First-principles data

According to r²SCAN+rVV10, the Hf(0001)/w-Al0.75Sc0.25N(0001)/Hf(0001) junction in short circuit (8 cation planes thick, ordered alloy with zigzag chains of the rarer cation, hcp Hf strained to fit the film, single domain, at the interface that the polarization points toward) (remark: not checked against measurements; an interface reacted) has a number of contacts from film Sc to electrode Hf, normalized by interface area of 8.4 per nm², a shortest Sc(film)–Hf(electrode) distance of 3.16 angstrom and an average Sc(film)–Hf(electrode) contact distance of 3.20 angstrom.
According to r²SCAN+rVV10, a Si atom (bonded to 4 Cl) of intact adsorbed SiCl4 on bare, unpassivated (110) RuAl (coverage 1.00 × 10¹⁴ cm⁻²) (remark: at best metastable, as a reacted form is lower) has a d_min(Si–Cl) of 2.01 angstrom, a largest bonded Si–Cl distance of 2.05 angstrom and a Δz above the uppermost heavy atom of the adsorbate-free surface of 3.6 angstrom.